Simulation summary

CdMnTe2 (Cm), -0.75% uniaxial strain along [010]
functional: DFT-PBEsol
maximum spin magnetic moment on a single atom: 4.005 μB
strain-induced change in total energy: 0.233 meV per atom
stress along the uniaxial loading direction (positive for tension): -0.289 GPa

Br2Mn (C2/m), +1.5% shear, axes [010] and [001]
functional: LDA (VWN)
maximum spin magnetic moment on a single atom: 4.370 μB
lab value: unstrained Br2Mn (trigonal, P-3m1): ordered moment 5 μB (for Mn, 1.35 K)

Rb2Ti3CrO9 (C2/m)
functional: DFT (r2SCAN)
maximum spin magnetic moment on a single atom: 2.020 μB

CrF6KNa2 (Fm-3m)
functional: DFT-PBE
maximum spin magnetic moment on a single atom: 3.036 μB

F7Fe2K (Cmmm)
functional: PBE+U
maximum spin magnetic moment on a single atom: 4.410 μB

NiTi2As2O10 (P21/c)
functional: PBE+U
maximum spin magnetic moment on a single atom: 1.800 μB

FeMnPd5Pt (Pmmm)
functional: DFT-PBEsol
maximum spin magnetic moment on a single atom: 3.773 μB

Ag2EuO2 (I41/amd)
functional: PBE+U
maximum spin magnetic moment on a single atom: 6.720 μB

B2 MnPd
functional: DFT-PBEsol
maximum spin magnetic moment on a single atom: 3.775 μB
lab value: MnPd (P4/mmm): ordered moment 4.4 μB (for Mn, neutron diffraction)

CdFeF5 (P21/c)
functional: DFT (r2SCAN)
maximum spin magnetic moment on a single atom: 4.270 μB

BiMn2O6Sb (R3), (0001) plane strained biaxially by +2.25%, remaining dimensions unchanged
functional: PBE+U
maximum spin magnetic moment on a single atom: 4.020 μB

WVS3Se (P3m1)
functional: hybrid DFT (HSE06)
maximum spin magnetic moment on a single atom: 1.025 μB

NaNiO8W2 (P-3m1)
functional: DFT (r2SCAN)
maximum spin magnetic moment on a single atom: 1.970 μB

MnO6Sr2Ti (P4/mmm), -1.6% (001) biaxial strain
functional: DFT-PBE
remark: not the ground state
maximum spin magnetic moment on a single atom: 2.593 μB
strain-induced change in total energy: 6.966 meV per atom
half-trace of the in-plane stress tensor (compression negative): -5.843 GPa

hexagonal Gd2O3 (P-3m1), +2% (0001) biaxial strain
functional: hybrid DFT (HSE06)
maximum spin magnetic moment on a single atom: 6.846 μB

KNiF3 (P4/mmm), at 1.5 GPa
functional: hybrid DFT (HSE06)
maximum spin magnetic moment on a single atom: 1.798 μB
lab value: KNiF3 (perovskite, Pm-3m) at ambient pressure: ordered moment 2.2 μB (for Ni)